a-InGaO (In:Ga = 1:5), Ga atom (with a share of the trapped electrons; neighbours O at 1.86, 1.90 and 1.96 Å; nearest metal Ga at 2.62 Å; 1.41 Å from the defect) at an O vacancy (charge 0; the missing O was bonded to 1 In and 2 Ga; nearest metals Ga at 1.3 Å, Ga at 1.4 Å, In at 2.6 Å, Ga at 3.3 Å and In at 3.7 Å) by r2SCAN meta-GGA (remark: a learned potential made the glass) -> gain of s electrons in the atom's sphere (relative to the same atom without the defect) 0.09